clean (110) surface of NiAl, surface Al atom (bonded to 6 Ni and 4 Al, and to O of the adsorbate; 0.1 Å above the adsorbate-free surface's top heavy atom; one of 2 alike) beside intact adsorbed O3, areal coverage of 1.08 per square nanometer | RPBE ΔSCF on r2SCAN+rVV10 geometries (remark: its lab check passed, but had no case like this; at best metastable, as a reacted form is lower) | aluminum 2p3/2 core-electron binding energy shift (ΔCEBE) from the same level in the substrate 0.35 eV
amorphous Al2O3 with 7.2 OH per nm², surface Al atom (bonded to 4 O, and to N of the adsorbate; 1.7 Å below the adsorbate-free surface's top heavy atom) beside intact adsorbed SiMe3(NMe2), coverage 0.90 per nm² | HSE06 ΔSCF on r2SCAN+rVV10 geometries (remark: its lab check passed, but had no case like this; one small patch, and a learned potential made the glass; the surface is metastable, as it has a lower form) | aluminum 2p3/2 core-electron binding energy shift (ΔCEBE) from the same level in the substrate 0.74 eV